Ca2V2O7 (C2/m) | DFT-PBEsol | bulk modulus 78 GPa
Ag2CdSnSe2Te2 (Fmm2) | DFT-PBEsol | bulk modulus 48 GPa
Ru4Ni3PdP4 (P-43m) | DFT-HSE06 | bulk modulus 248 GPa
LuCuOTe (P4/nmm) | DFT-HSE06 | bulk modulus 82 GPa
GaAl3Sb4 (Pm) | PET-OMAD-S (machine-learned potential) | bulk modulus 50 GPa
BaCuAl2 (R-3m) | PET-OMat-S (machine-learned potential) | bulk modulus 44 GPa
Sr4SeTe3 (Cmmm) | DFT-PBEsol | bulk modulus 38 GPa
ScZrRuCo (P4mm) | PET-OMat-S (machine-learned potential) | bulk modulus 139 GPa
MgV2Ga4 (I4/mmm) | PET-OMAD-S (machine-learned potential) | bulk modulus 112 GPa
Cu2ZrBi2 (P-3m1) | DFT (LDA) | bulk modulus 50 GPa
PbMg2H6 (P4/mmm) | PET-OMAD-S (machine-learned potential) | bulk modulus 44 GPa
TaIr5 (Cmmm) | DFT-PBEsol | bulk modulus 359 GPa